DFT results

| compound | symmetry | functional | result |
|---|---|---|---|
| C₁₁H₈HgI₃N₃O | C2/m, #12 | r2SCAN+rVV10 | nearest neighbours (Hg–N) 2.48 Å; nearest neighbours (Hg–I) 2.64 Å |
| YF₃ | P6₃/mmc, #194 | r²SCAN | nearest neighbours (Y–F) 2.26 Å |